Calculated properties

| compound | symmetry | functional | remark | result |
|---|---|---|---|---|
| (112)-oriented Ti5In2 surface | C2/m, monoclinic | r2SCAN | - | workfunction 4.35 eV |
| TiTa5 | P21/m, monoclinic | r2SCAN | the magnetic order is undecided | magnetization M 0.00 μB per atom |